{"compound": "TaFe2B", "space_group": "Cmcm", "method": "HSE06", "magnetic moment per atom [Bohr magnetons per atom]": 1.18}
{"compound": "VCo6Ge", "space_group": "P4/mmm", "system": "-1% biaxial strain in the (001) plane", "method": "LDA", "magnetic moment per atom [Bohr magnetons per atom]": 0.43}
{"compound": "Co3Fe2MnNi2", "space_group": "P-4m2, No. 115", "method": "MS-B86bl", "remark": "not the ground state", "magnetic moment per atom [Bohr magnetons per atom]": 1.85}
{"compound": "Fe2Ni5Pd4Pt", "space_group": "Pm, No. 6", "system": "+1.5% equibiaxial strain in (001)", "method": "PBEsol", "magnetic moment per atom [Bohr magnetons per atom]": 0.90}
{"compound": "MnRu4Sn3", "space_group": "I4/mmm, No. 139", "method": "r2SCAN", "magnetic moment per atom [Bohr magnetons per atom]": 0.00}
{"compound": "CrFCl2", "space_group": "Immm", "system": "-1% biaxial strain in the (001) plane", "method": "HSE06", "magnetic moment per atom [Bohr magnetons per atom]": 0.75}
{"compound": "BOSbV", "space_group": "P4/nmm, No. 129", "system": "at the lattice parameters of VBAsO", "method": "PBEsol", "magnetic moment per atom [Bohr magnetons per atom]": 0.58}
{"compound": "Cr4Se8V", "space_group": "P-3m1, No. 164", "method": "mBEEF", "magnetic moment per atom [Bohr magnetons per atom]": 1.01}
{"compound": "C10H24Cu2N4O8", "space_group": "P-1, No. 2", "method": "HSE06+D3(BJ)", "remark": "not the ground state", "magnetic moment per atom [Bohr magnetons per atom]": 0.04}
{"compound": "Mn2Fe3Pt2Ni", "space_group": "Pmm2", "system": "at 9 GPa", "method": "r²SCAN+rVV10", "remark": "not the ground state", "magnetic moment per atom [Bohr magnetons per atom]": 2.26}
{"compound": "Fe3Ni5", "space_group": "P4/mmm, No. 123", "method": "mBEEF", "magnetic moment per atom [Bohr magnetons per atom]": 1.48}
{"compound": "FeNi3Rh3", "space_group": "I4mm, No. 107", "system": "at the lattice parameters of FeCo3Ni3", "method": "LDA", "magnetic moment per atom [Bohr magnetons per atom]": 0.20}
{"compound": "SmAgO3", "space_group": "Pm-3m", "method": "PBEsol", "magnetic moment per atom [Bohr magnetons per atom]": 1.06}
{"compound": "MnSe3V", "space_group": "P21/m, No. 11", "system": "+2.25% biaxial (001) strain at constant perpendicular cell length", "method": "r2SCAN", "magnetic moment per atom [Bohr magnetons per atom]": 0.00}
{"compound": "Co2IrW", "space_group": "Cmcm, No. 63", "system": "+1.6% equibiaxial strain in (010)", "method": "r2SCAN", "magnetic moment per atom [Bohr magnetons per atom]": 0.41}
{"compound": "AlCr2O6Y", "space_group": "R3, No. 146", "system": "ordered R3 structure with 12% unlike-atom pairs", "method": "HSE06", "remark": "not the ground state", "magnetic moment per atom [Bohr magnetons per atom]": 0.60}
{"compound": "BMnOSb", "space_group": "Pmc21, No. 26", "method": "PBEsol", "magnetic moment per atom [Bohr magnetons per atom]": 0.00}
{"compound": "CuSnU", "space_group": "P63/mmc, No. 194", "method": "PBEsol+SOC", "magnetic moment per atom [Bohr magnetons per atom]": 0.74}
{"compound": "N3NbVZr", "space_group": "Imm2, No. 44", "system": "-2.4% equibiaxial strain in (001)", "method": "AM05", "magnetic moment per atom [Bohr magnetons per atom]": 0.00}
{"compound": "CoPt7", "space_group": "Fm-3m, No. 225", "system": "-2% equibiaxial strain in (001)", "method": "LDA", "remark": "doubtful", "magnetic moment per atom [Bohr magnetons per atom]": 0.43}
{"compound": "ScHfCoZn", "space_group": "P4mm", "system": "spins alternating (001) planes", "method": "r2SCAN", "remark": "doubtful", "magnetic moment per atom [Bohr magnetons per atom]": 0.00}
{"compound": "Ti2FeIr2CuGa2", "space_group": "P-4m2", "system": "-1% biaxial strain in the (001) plane", "method": "AM05", "magnetic moment per atom [Bohr magnetons per atom]": 0.04}
{"compound": "Fe2O9Sr3Ti", "space_group": "P4/mmm, No. 123", "system": "-1.6% [110] uniaxial strain", "method": "r2SCAN", "magnetic moment per atom [Bohr magnetons per atom]": 0.53}
{"compound": "CoIrNb2Pt8", "space_group": "P-4m2, No. 115", "method": "PBEsol", "remark": "doubtful: two programs disagree under PBEsol", "magnetic moment per atom [Bohr magnetons per atom]": 0.14}